Computed values

| Compound | Case | Functional | Remark | Ionisation energy [eV] |
|---|---|---|---|---|
| VOBrI | sheet, with the lattice vectors of NbOBrI | PBEsol | - | 5.34 |
| Sc5SbSe9 | sheet | PBEsol | doubtful | 5.81 |
| gallium selenide GaSe | sheet | HSE06 | - | 6.30 |
| GeSb2Se4 | sheet, isotropic in-plane strain of +0.75% | MS2 | doubtful | 4.95 |
| SnGeBi4Te8 | sheet, +1% uniaxial strain in its plane, at right angles to a shortest lattice vector | PBEsol | doubtful: the k-points may have missed a band edge, or a crossing of bands | 5.14 |
| CdPbO2 | sheet, +2% biaxial strain in its plane | PBEsol | - | 3.96 |
| SnSSe | sheet, with the lattice vectors of PtSSe | HSE06 | doubtful | 6.45 |
| ordered W0.5Mo0.5Te2 | sheet | PBEsol | - | 4.86 |
| bismuth indium selenide BiInSe3 | sheet, isotropic in-plane strain of +3% | PBEsol+D3 | doubtful | 5.90 |
| ordered PtSe0.25S1.75 | sheet | HSE06@PBE | doubtful | 6.92 |
| molybdenum selenide MoSe2 | sheet | PBE | - | 5.32 |
| Hf4Se3S5 | sheet | revTPSS | - | 5.91 |